First-principles data

amorphous Si3N4 surface with 4.3 NH2 nm⁻² and 4.3 NH nm⁻², MoO2Cl2 adsorbed on a full inhibitor layer of pivalic acid (bound by tBuCOOH + NH2* → C5H9O2* + NH3; 3.4 per nm²), less one molecule per cell,, supercell area of 1.16 nm²
functional: transition-state theory on HSE06-D3(BJ)//r²SCAN+rVV10
remark: not checked against measurements; one patch of a glass that a learned potential made; the slab has a lower form; with estimated vibrations
Arrhenius activation energy of molecular desorption (400 °C): 1.15 eV
log10 of the rate constant of molecular desorption in s⁻¹ (250 °C): 7.9
log10 of the rate constant of molecular desorption in s⁻¹ (400 °C): 10.4
log10 of the rate constant of molecular desorption in s⁻¹ (550 °C): 11.9

lone Cu adatom on the Mo-alloyed Ru(0001) surface, with Mo in 25% of top-layer sites
functional: r²SCAN+rVV10
remark: the added element's arrangement is assumed
distance to the nearest Ru atom (at its lowest site): 2.51 Å
height above the clean surface's outermost atom (at its lowest site): 1.94 Å
Bader charge (at its lowest site): 0.06 e
magnitude of its Hirshfeld spin moment (at its lowest site): 0.00 μB

α-cristobalite SiO2(101) surface with a single-silanol density of 4.9 nm⁻², reaction O-Co(C5H5)* + H2O + H2O → O-Co(OH)* + CpH + H2O (co-reactant's ligand exchange; following O-H* + CoCp2 → O-Co(C5H5)* + CpH; the grafted Co is bonded to one O and one OH of the surface), surface supercell of 1.63 nm²
functional: r²SCAN+rVV10
remark: this method missed its lab check on barriers; a spin crossing wasn't calculated; the reference surface isn't in its lowest form; the reference surface relaxed to a lower form
activation barrier (from the adsorbed state): 1.28 eV
transition-state energy (relative to the separated reactants): -0.30 eV
reverse barrier (from the adsorbed products): 0.84 eV
overall barrier (largest rise from any state to a later one, desorption included): 2.13 eV

low-density amorphous InGaZnO4 (5.53 g/cm³), In atom (with a share of the trapped electrons; neighbours O at 2.02, 2.21 and 2.32 Å; nearest metal Zn at 2.43 Å; 2.98 Å from the defect) at an O vacancy holding one H (charge -1; as H on metal; the missing O was bonded to 3 In and 1 Ga; nearest metals Ga at 1.9 Å, In at 2.6 Å, In at 2.7 Å, In at 3.1 Å and Ga at 3.2 Å)
functional: r2SCAN meta-GGA
remark: such values missed their lab check, which had only other elements; a learned potential made the glass; metals trap two of the electrons, and in HSE06 such forms are almost never as stable as charge +1; includes a lasting rearrangement of the glass
quadrupole coupling C_Q of ¹¹⁵In: -567 MHz
field-gradient asymmetry η: 0.17

clean W(110) surface, reaction Hf(OtBu)4 → C16H35HfO4* + H* (by C-H scission; Hf(OtBu)4 = tetrakis(tert-butoxo)hafnium) at a full inhibitor layer of butylphosphonic acid (bound by BuPO3H2 → PC4H10O3* + ½ H2; 5.4 per nm²), 1.48 nm² slab cell, gas phase at 10 Pa
functional: transition-state theory on r²SCAN+rVV10
remark: not checked against measurements; a surface atom is drawn up, over an unknown barrier; from a constrained structure, not a true saddle; with estimated vibrations
log10 of the prefactor of the reaction from the adsorbed state in s⁻¹ (250 °C): 9.7
log10 of the rate constant of the reaction from the adsorbed state in s⁻¹ (250 °C): -66.0

MoO2Cl2* dissociation to MoO2Cl* + Cl* on O/Mo(110) with 6.2 O atoms/nm², A = 1.12 nm²
functional: harmonic transition-state theory on optB88-vdW//rev-vdW-DF2
remark: the same calculation in rev-vdW-DF2 missed its lab check on clean surfaces' barriers; the layer rearranges into a higher form than its reference, and a lower one may exist; no saddle, and the path may rise further; may be too fast, as any rise to the separated fragments isn't counted
log10 of the reaction probability per collision from the gas (300 °C, if the layer doesn't block it): 0.0

fluorinated α-Al2O3(0001), θ(F) = 15.3 nm⁻², reaction Al* + 3 F* + H(Me2amd)(g) → Al vacancy + AlF2(Me2amd)(g) + HF(g) (Me2amd = N,N'-dimethylacetamidinate) at a top Al atom (originally bonded to 3 O and 3 F), cell area 1.37 nm²
functional: rev-vdW-DF2//r²SCAN+rVV10
remark: r2SCAN+rVV10 missed its lab check on which materials etch
overall reaction energy per atom removed: 3.65 eV

Al2Cu (space group I4/mcm), N-O interstitial pair, theta phase, supercell of 96 atoms when defect-free
functional: PBEsol on rescaled r²SCAN geometries
remark: not checked against measurements
binding energy (of the most stable configuration found, positive if they attract): 0.180 eV